Calculated properties

At the DFT-r2SCAN level, the chalcopyrite BeSnAs2(110) surface (film 7.9 angstroms in thickness) shows an ionization energy of 5.20 eV.
According to DFT-PBE, rhombohedral Mg2TiSiO6 (No. 146) has a volume of 9.6 Å^3/atom.
At the DFT-PBE level, the monoclinic Ag2Al3(001) surface (No. 12) (film 10.0 angstroms in thickness) shows a surface energy per unit area of 0.90 J m⁻².
At the PBE+D3(BJ) level, the rutile SnO2(100) surface (No. 136) (film 9.6 angstroms in thickness) (remark: doubtful: it includes the strain energy of another functional's geometry) shows a surface energy per unit area of 1.42 J m⁻².
According to DFT-PBE, an Al substitutional on Zr in tetragonal Zr2GeSiO8 (No. 115) (substituted fraction x = 1/4) has a total spin magnetic moment of the cell of 1 μ_B and a largest local magnetic moment (spin contribution) of 0.107 μ_B.
At the HSE06@PBE level, a sheet of NbS2Cl2 (C2/m) (1 layer) shows a computed min. direct gap of 2.526 eV.
According to DFT-PBEsol, Se substituting for Cl in Li2ZnCl4 (I41/amd) (1 in 16) has an a-axis length of 7.251 Å, a unit cell dimension c of 10.33 Å, a ⟨dNN⟩ (dopant site, 4-fold coordination) of 2.595 Å and a relative change in mean atomic volume of 1.301 %.
At the MS2 level, a neutral Si vacancy in willemite-II Si3N4 (I-43d) (28-atom cell, Si-rich) (remark: doubtful: it includes the strain energy of another functional's geometry) shows a defect formation enthalpy ΔHf of 9.71 eV.